Calculated properties

LuSbI₆ (C2, monoclinic), (001) biaxial strain, ε = +2% / r2SCAN+D3(BJ) / volume 43.2 Å³ per atom
W3Fe5 (P4/mmm), at 4.5 GPa / HSE06 / density of states within about 0.2 eV of the Fermi level 0.287 states/eV per atom / spin polarisation near the Fermi level 18.86 % / largest spin moment on one atom 2.869 μB
alpha-Bi2SeO5 (Aem2), +4.5% biaxial strain in the (001) plane, other dimensions held / r2SCAN+D3(BJ) / energy relative to the unstrained cell 16.03 meV/atom / mean in-plane stress, positive in tension 2.913 GPa
hafnium silicate (HfSiO₄) (F-43m, cubic) / HSE06+BSE / binding energy of the lowest direct exciton 1.201 eV / refractive index at 589 nm with excitons 1.589
Sc2In3GaN6 (C2/m) / PBEsol / formation energy -0.58 eV per atom
AlBP₂ (P-4m2, tetragonal) / r2SCAN (remark: without LO-TO splitting) / highest zone-center phonon 673 cm⁻¹
Sc₃In₂YN₆ (P2/m, monoclinic) / LDA / volume 11.8 Å³ per atom
LaRhSn₃ (I4mm, tetragonal) / PBEsol / volume 24.5 Å³ per atom
Zn₂Cd₄SeTe₅ (P3m1, trigonal), (0001) biaxial strain, ε = -1.5% / HSE06 / strain normal to the (0001) plane 1.074 %
LaNiBi (P6₃/mmc, hexagonal) / optB88-vdW (remark: without LO-TO splitting) / highest zone-center phonon 187 cm⁻¹
V₂Ni (P-3m1, trigonal) / PBEsol / volume 12.0 Å³ per atom
KScSe₂ (R-3m, rhombohedral) / PBEsol (remark: without LO-TO splitting) / highest zone-center phonon 275 cm⁻¹
LuTaS₄ (C2/c, monoclinic) / HSE06 / calculated smallest direct gap 1.397 eV / hole mass (harmonic mean over directions) 0.397 m_e
YGaTe₃ (Cmc2₁, orthorhombic) / HSE06+D3(BJ) / formation energy -0.99 eV per atom
WCo₂Ga (P4/mmm, tetragonal) / PBEsol+DMFT / largest lasting moment of a d shell in the paramagnet 0.148 μB / largest instantaneous moment of a d shell 1.419 μB / mass enhancement of the quasiparticles 1.373
BaMgOPo (P6₃mc, hexagonal), (0001) biaxial strain, ε = +3% / PET-MAD-S 1.6 (machine-learned potential) / volume 29.2 Å³ per atom
ScCdAg₂ (P4mm, tetragonal) / PBEsol / volume 18.7 Å³ per atom
Mo₂Ru₂CoIrSi₆ (Fmm2, orthorhombic), under +1.2% shear between [010] and [001] / r2SCAN / mean distance to the nearest neighbour 2.384 Å / shortest distance from Ir to its first shell of neighbours 2.473 Å / longest distance from Ir to its first shell of neighbours 2.526 Å
Sc₂Ru₄BCSi₂ (Amm2, orthorhombic) / r2SCAN / lowest optical phonon at the zone centre (negative if imaginary) 64.57 cm⁻¹
Zn7SeTe6 (R3m) / PBEsol / elastic Debye temperature 229.6 K
Ag6In (C2/m) / PBEsol / density of states within about 0.2 eV of the Fermi level 0.278 states/eV per atom / shear modulus (Hill average) 32.43 GPa / Young's modulus (Hill average) 88.64 GPa / Poisson's ratio (Hill average) 0.367 / longitudinal speed of sound in a polycrystal 3.838 km/s / transverse speed of sound in a polycrystal 1.760 km/s
Cu2GeS3 (Cmc21) / PBEsol / electron effective mass 0.08 electron masses
SrNiF₆ (R-3, rhombohedral) / PBEsol+U / lowest optical phonon at the zone centre (negative if imaginary) 96.96 cm⁻¹ / mean electronic relative permittivity 2.814 / long-wavelength refractive index (mean over directions) 1.677
LaPd₂Al (R-3m, rhombohedral) / PET-OMAD-S (machine-learned potential) / lowest optical phonon at the zone centre (negative if imaginary) 78.00 cm⁻¹